wurtzite gallium mononitride, vacancy–Li defect pair (V_{N}–Li_{Ga}), μ_tot(q = +1) = 0 μB, μ_tot(q = 0) = 1 μB by DD-r2SCAN (remark: one charge is never the lowest (negative U)) => total mass-weighted distortion ΔQ (+1/0) 4.02 amu^½ Å, largest shift in atomic position between the relaxed +1 and 0 charge states 0.27 Å